Calculated properties

transition-state theory on rev-vdW-DF2//r²SCAN+rVV10 gives the reaction Ru(tmm)(CO)3 → Ru(tmm)(CO)2* + CO* (Ru(tmm)(CO)3 = tricarbonyl(trimethylenemethane)ruthenium) at a full inhibitor layer of methanethiol (bound by MeSH → CH3S* + ½ H2; 6.3 per nm²) on Ru(0001) (clean surface) (1.57 nm² slab cell, gas phase at 10 Pa) (remark: not checked against measurements; a spectator ligand has slipped on or left its metal; from a constrained structure, not a true saddle; the inhibitors move aside, over an unknown barrier; the top may be a constrained point on the way into the layer; with estimated vibrations) a log10 of the reverse rate constant in s⁻¹ (250 °C) of 0.2.